{"compound": "Cu2SnTe3", "space_group": "Cm", "system": "point defect Si_Sn, 1 in 5", "method": "r²SCAN", "lattice parameter along the a axis [Å]": 7.437, "length of lattice vector b [Å]": 12.89, "unit-cell edge length c [Å]": 4.338, "⟨d⟩ from the doped site to its 4 NNs [Å]": 2.590, "per-atom volume change ΔV/V0 [%]": -1.930}
{"compound": "SrYPt2P2", "space_group": "P-3m1", "method": "r²SCAN", "calculated band-gap energy [eV]": 0.00}